Computed values

a V_O–F complex near the m-HfO2(001)/a-SiO2 interface (2.0 Å into the a-SiO2 from interface 1) was studied in HISS (remark: one site in one model; a metastable level in HSE06; the passivant doesn't stay bonded at the defect; the same calculation in HSE06 missed its lab check), where its transition level above valence band of monoclinic HfO2 (+1/0) equals 6.33 eV and its transition level above valence band of monoclinic HfO2 (0/-1) equals 4.86 eV.